First-principles data

## wurtzite AlN (space group P63mc), W on Al's site, charge +3
PBEsol (partly with r2SCAN force constants) + T-matrix results
remark: not checked against measurements; the defect's scattering is probably a little low; a charged defect's resonance can depend on the cell's size
lowest phonon resonance frequency (sharp or broad resonance) in the scattering phase shifts: 3.2 THz

## near-interface Ga vacancy, SiO₂ on (11̄00) GaN, 0.6 Å into the GaN from interface 2, at a site bonded to 3 N + 1 O
TASK results
remark: one site in one model; includes a wider rearrangement of the stack; the carrier is trapped on other atoms nearby; not converged with the cell's size; the same calculation in HSE06 missed its lab check
effective correlation energy U_eff at charge state +2: -0.43 eV
effective correlation energy U_eff at charge state +1: 2.42 eV
effective correlation energy U_eff at charge state 0: 0.30 eV

## solid Al(C14H23N2O2)(Me)2 (C14H23N2O2 has SMILES CC(C1=NC(C(C)C)CO1)=C1[N-]C(C(C)C)CO1), molecular crystal, space group P212121, 8 formula units per primitive cell
rev-vdW-DF2 results
crystal density: 1.146 g/cm^3
lattice constant along the shortest cell axis: 12.407 Å
second-largest lattice constant: 16.689 Å
largest lattice constant: 17.261 Å

## HfO₂:(Y,V) in the polar Pca2₁ phase, on 9.38% and 9.38% of cation sites respectively, stress-free, one quasi-random Hf26Y3V3O64 cell
HSE06 results
remark: not checked against measurements; the polar phase is strongly distorted
mean electronic dielectric constant: 4.48

## gallium arsenide (GaAs) (space group #216), Ga-site As at the As core of the perfect 60° dislocation with a full lattice Burgers vector, Burgers vector 1/2⟨110⟩, line along ⟨110⟩, glide plane (111), core structure: glide set, with a 5/7 ring and a single period, one defect per 16.0 Å of line
HSE06 on r2SCAN geometries results
remark: the same calculation in r2SCAN missed its lab check in Si
E_b to the dislocation (E_b > 0 attractive), E_F at midgap, q_core = 0, q_bulk = +1: 0.90 eV
defect–dislocation binding energy for q = +2, positive for attraction: 0.92 eV
defect–dislocation binding energy for q = +1, positive for attraction: 0.75 eV
defect–dislocation binding energy for q = 0, positive for attraction: 1.08 eV

## H-passivated Si(100)-2×1 surface made up of H–Si–Si–H dimers, band of the Hf-N stretch of N bonded to two C and Hf (mixed with the rock of CH3 bonded to C; skeletal bend at N bonded to two C and Hf; one mode per cell) at the reacting site after the step Si-H* + Hf(NEt2)4 → Si-Hf(NEt2)3* + HNEt2, 1.2 nm² cell
rev-vdW-DF2 results
remark: not checked against measurements; the product may have lower forms
infrared band strength per cell for out-of-plane polarisation: 2.6 km/mol

## wurtzite gallium nitride, Ge_Ga-Fᵢ complex, charge 0, Cs symmetry, atom: the defect's F, with 1 Ge, 2 Ga and 6 N as neighbours
r2SCAN results
remark: further local modes may be missing
single-atom spring constant k_max along the stiffest direction with all other atoms clamped: 17.2 eV/Å²
second-largest eigenvalue of the single-atom Hessian (all other atoms frozen): 16.1 eV/Å²
on-site force constant along the softest direction (all other atoms fixed): 12.4 eV/Å²

## amorphous In-Ga-Zn-O (In:Ga:Zn = 1:4:1), Ga atom (bonded to 4 O; to 6 O without the defect; 3.97 Å from the defect) at interstitial H (charge -1; as H on metal; nearest metals In at 1.9 Å, In at 2.1 Å, Ga at 2.8 Å, In at 3.0 Å and Ga at 3.0 Å)
LAK on r2SCAN geometries results
remark: such values missed their lab check; a learned potential made the glass; usually not the lowest form at this charge
⁷¹Ga QCC (C_Q): 22.3 MHz

## amorphous Al2O3 on β-Ga2O3(-201), O vacancy with added 2 H (charge +2; 0.6 Å into the amorphous Al2O3 from the interface; nearest its centre are H at 0.8 Å, H at 1.5 Å and Al at 2.1 Å) in a stack
PBEsol on HSE06 geometries results
remark: atoms' shifts narrowly missed their lab check; one small model of the interface; the glass has partly ordered; atoms move off their sites
initial-state Al 2p binding energy shift due to the defect, for a single atom 2.1 Å from the defect centre: 0.57 eV
initial-state O 1s binding energy shift due to the defect, for a single atom 2.2 Å from the defect centre: 1.24 eV
initial-state Al 2p binding energy shift due to the defect, for a single atom 2.4 Å from the defect centre: 1.21 eV
initial-state O 1s binding energy shift due to the defect, for a single atom 2.5 Å from the defect centre: 0.99 eV
initial-state O 1s binding energy shift due to the defect, for a single atom 2.6 Å from the defect centre: 0.59 eV
initial-state Al 2p binding energy shift due to the defect, for a single atom 2.7 Å from the defect centre: 0.79 eV

## Pt(111)/monoclinic HfO₂(010)/Pt(111) stack, O atom (bonded to 4 Hf at 2.14 to 2.25 Å; 3.6 Å from the defect's centre; 4.2 Å into the monoclinic HfO2(010) from the electrode's outer plane) at F on O's site (2.4 Å into the monoclinic HfO2(010) from the electrode's outer plane) in a stack
PBEsol ΔSCF on r2SCAN geometries results
remark: atoms' shifts narrowly missed their lab check; one small model of the interface; the oxide's binding energies are probably too high
Fermi-level-referenced O 1s binding energy (calibrated with one measured line): 530.54 eV

## Ta-site In in amorphous Ta₇₅Si₂₅, mean over sites
r2SCAN results
remark: a learned potential made the glass
net atomic charge of In from Bader analysis: -0.28 e
Bader atomic volume of In: 18.2 Å3
magnetic moment of the indium atom, m(In): 0 Bohr magnetons
NN distance around In: 2.59 Å

## HZO (HfZrO₄) (space group #7), Ag_Hf center, polar orthorhombic phase, Hf and Zr in alternate (001) planes, charge 0, spin 1/2, about C1 symmetry, nucleus: Ag with 5 O at 1.99 to 2.53 Å, part of the defect, 2.53 Å from the atom with the most spin
PBEsol on HSE06 geometries results
N↑ − N↓ in the atom's Voronoi cell: 0.080 electrons

## gaseous IrHF3, name: trifluorohydridoiridium
G0W0@ωB97X-D3(BJ)//ωB97X-D3(BJ) results
remark: not checked against measurements
binding energy of the occupied level numbered 13 from the HOMO, degenerate sets counted once: 17.1 eV
binding energy of the occupied level numbered 14 from the HOMO, degenerate sets counted once: 17.5 eV
binding energy of the occupied level numbered 15 from the HOMO, degenerate sets counted once: 17.9 eV
binding energy of the occupied level numbered 16 from the HOMO, degenerate sets counted once: 36.4 eV

## homogeneous gas-phase protolytic reaction between Ru(OH)₂F₃ and H₂O producing Ru(OH)₃F₂ and HF
transition-state theory with Eckart tunneling on r2SCAN-D4//ωB97X-D3(BJ) results
remark: the same calculation in ωB97M-V missed its lab check on rates
log₁₀ of the second-order rate constant (cm³ molecule⁻¹ s⁻¹) in the infinite-pressure limit at 100 °C: -12.7
log₁₀ of the second-order rate constant (cm³ molecule⁻¹ s⁻¹) in the infinite-pressure limit at 200 °C: -12.9
log₁₀ of the second-order rate constant (cm³ molecule⁻¹ s⁻¹) in the infinite-pressure limit at 300 °C: -13.0
log₁₀ of the second-order rate constant (cm³ molecule⁻¹ s⁻¹) in the infinite-pressure limit at 400 °C: -13.0

## O vacancy with 2 N in place of 2 O beside it near the interface of Al2SiO5 on GaN(0001), 0.8 Å into the amorphous Al2SiO5 from interface 1, the Ga face, (0001), of GaN against Al2SiO5
TASK results
remark: one site in one model; a metastable level in HSE06; involves a charge at which two N have bonded as N2 or its anion; the defect moves or rebonds away from this site; includes a wider rearrangement of the stack; an unsure charge correction; its depth differs with its charge; the same calculation in HSE06 missed its lab check
(+2/+1) charge transition level above the VBM of GaN: 1.82 eV

## single Ir-for-Ta substitution in the uppermost atomic plane of Ta(110)
RPBE on rescaled rev-vdW-DF2 geometries results
remark: the same calculation in rev-vdW-DF2 missed its lab check on pure metals
E_f(Ir_Ta) with respect to solid Ir and Ta: -1.73 eV
ΔE_seg (this site minus the equivalent site at 4.6 Å depth): 0.11 eV